hydroxylated α-cristobalite SiO2(101) (4.9 OH/nm², single silanols), etch step (*CH2)SiF3 + HF(g) + NH3(g) → *CH3 + NH3(g) + SiF4(g) (HF breaking the last Si-C back bond, with NH3 as the proton's relay), A_cell = 1.63 nm²
functional: rev-vdW-DF2//r²SCAN+rVV10
remark: r2SCAN+rVV10 missed its lab check on barriers; a barrierless path may exist; a higher saddle may lie on the way; a proton is already shared or passed in the adsorbed state; the saddle covers only a later part of the step
activation barrier (from the adsorbed state): 1.54 eV

(100) germanium with a 2×1 dimer reconstruction and every dimer atom singly H-terminated, etch step (*Ge)Ge(OH)3 + H2O(g) + NH3(g) → *GeH + Ge(OH)4(g) + NH3(g) (H2O breaking the last Ge-Ge back bond, with NH3 as the proton's relay; once the site has reacted with 2 H2O), A_cell = 1.28 nm²
functional: r²SCAN+rVV10
remark: this method missed its lab check on barriers
activation barrier (from the adsorbed state): 0.99 eV
transition-state energy (relative to the separated reactants): -0.09 eV
overall barrier (largest rise from any state to a later one, desorption included): 1.36 eV

Si(100)-(2×1), with one H on each dimer atom, reaction Si-H* + Co(iPr-amd)2 → Si-Co(iPr-amd)* + HiPr-amd (ligand exchange on a hydrogen-ended surface; iPr-amd = N,N'-diisopropylacetamidinato), 1.18 nm² cell
functional: HSE06-D3(BJ)//r²SCAN+rVV10
remark: not checked against measurements; crowded by its periodic images
activation barrier (from the adsorbed state): 0.69 eV
reverse barrier (from the adsorbed products): 0.92 eV

β-Si3N4(0001) with 6.0 OH and 6.0 NH per nm², reaction O-H* + InMe3 → O-InMe2* + CH4 (first ligand exchange), 1.50 nm² cell
functional: HSE06-D3(BJ)//r²SCAN+rVV10 with a ωB97M-V cluster correction
remark: r2SCAN+rVV10 missed its lab check on barriers
activation barrier (from the adsorbed state): 0.77 eV
transition-state energy (relative to the separated reactants): -0.11 eV
reverse barrier (from the adsorbed products): 1.66 eV
overall barrier (largest rise from any state to a later one, desorption included): 0.77 eV